First-principles data

r²SCAN+rVV10 gives the ordered In0.5Al0.5Cl2 (0 0 1) surface in Pnma (Cl-terminated, with Cl and 2 Cl beneath, from the bulk band edges) a conduction band minimum below the vacuum level of 3.09 eV.

r²SCAN+rVV10 predicts that the (111) surface of CaY2Te2Se2 in P2/m (ending in Se over CaY2Te2, from the bulk band edges) has a conduction band minimum below the vacuum level of 3.87 eV.

r²SCAN gives the Pb2MgTeO6 (1 1 1) surface in Fm-3m (terminated by a half-occupied layer of Mg, with PbO3 beneath, from the bulk band edges) a conduction band minimum below the vacuum level of 2.09 eV.

r²SCAN+rVV10 gives the GeVTe6 (1 0 0) surface in C2/m (terminated by 2 Te, with 2 Te and Te beneath, from the bulk band edges) a conduction band minimum below the vacuum level of 4.54 eV.

HSE06 gives the La3AlTiS7 (10-10) surface in P6_3 (S-terminated, with S and La beneath, from the bulk band edges) a conduction band minimum below the vacuum level of 3.45 eV.

HSE06 gives the (001) surface of MgGa2V3O8 in C2/m (ending in Mg over Ga, from the bulk band edges) a conduction band minimum below the vacuum level of 2.78 eV.

HSE06 predicts that the CdZnSeS (11-20) surface in R3m (CdZnSeS-terminated, with CdZnSeS beneath, from the bulk band edges) has a conduction band minimum below the vacuum level of 4.30 eV.

r²SCAN predicts that the (1 1 1) face of barium indium tantalate (Ba2InTaO6) in Fm-3m (terminated by a half-occupied layer of In, with BaO3 beneath, from the bulk band edges) has a conduction band minimum below the vacuum level of -0.36 eV.

r²SCAN gives the Au3SnP7 (0 1 0) surface in P2_1/m (terminated by a half-occupied layer of AuSnP, with Au beneath, from the bulk band edges) a conduction band minimum below the vacuum level of 4.44 eV.

HSE06 gives the (010) surface of Sr2Ir(OH)8 in P21/c (ending in H over O, from the bulk band edges) a conduction band minimum below the vacuum level of 3.14 eV.

r²SCAN+rVV10 gives the Ba3YScS6 (11-20) surface in R-3c (terminated by 2 Ba, with 2 S beneath, from the bulk band edges) a conduction band minimum below the vacuum level of 1.91 eV.

HSE06 gives the rhombohedral chromium(III) sulfide (11-26) surface in R-3 (terminated by 3 S, with Cr beneath, from the bulk band edges) a conduction band minimum below the vacuum level of 4.83 eV.

r²SCAN+rVV10 gives the olivine-type Ca2SiSe4 (1 0 0) surface (Ca-terminated, with 2 Se beneath, from the bulk band edges) a conduction band minimum below the vacuum level of 0.63 eV.

r²SCAN gives the In2IrO6 (1 1 0) surface in P4_2/mnm (O-terminated, with 2 O beneath, from the bulk band edges) a conduction band minimum below the vacuum level of 6.54 eV.

HSE06 gives the alpha-NaFeO2-type SrHfN2 (10-11) surface in R-3m (terminated by a half-occupied layer of Sr, with N beneath, from the bulk band edges) (remark: The ionisation energy lies outside the usual range, so it may be wrong) a conduction band minimum below the vacuum level of 0.85 eV.

HSE06 predicts that the B8 magnesium telluride (10-10) surface (Te-terminated, with 2 Mg beneath, from the bulk band edges) has a conduction band minimum below the vacuum level of 4.58 eV.